Calculated properties

Ta₃Ru (Fm-3m) by DFT-PBEsol → electron-phonon coupling strength λ 0.249, mean free path of electrons at 300 K 13.06 nm
WTaMo₄ (Cmmm) by DFT (r2SCAN) → electron-phonon coupling strength λ 0.277, mean free path of electrons at 300 K 16.42 nm
Ti₂TaSi₆ (C222) by DFT (r2SCAN) → electron-phonon coupling strength λ 0.252, mean free path of electrons at 300 K 15.46 nm
W₂Ti (Cmmm) by DFT-PBEsol → electron-phonon coupling strength λ 0.605, mean free path of electrons at 300 K 5.014 nm
TiB (Pnma) by DFT-PBEsol → electron-phonon coupling strength λ 0.268, mean free path of electrons at 300 K 7.408 nm
ordered Ta₀.₅Nb₀.₅W (Pm), using the TaW₂Mo cell parameters by DFT (r2SCAN) → electron-phonon coupling strength λ 0.370, mean free path of electrons at 300 K 11.73 nm
MoZn (P2₁/m) by DFT (r2SCAN) → electron-phonon coupling strength λ 0.346, mean free path of electrons at 300 K 8.303 nm
Sc3SnC (Pm-3m) by DFT (r2SCAN) → electron-phonon coupling strength λ 0.192, mean free path of electrons at 300 K 7.955 nm